{"formula": "AlB4N5", "sg": "Imm2", "case": "+2% biaxial strain in the (001) plane", "xc": "GGA-PBEsol", "calculated smallest direct gap [eV]": 2.990}
{"formula": "MgCd3S2Se2", "sg": "R3m", "case": "+1% biaxial strain in the (0001) plane", "xc": "r2SCAN+SOC", "calculated smallest direct gap [eV]": 0.837}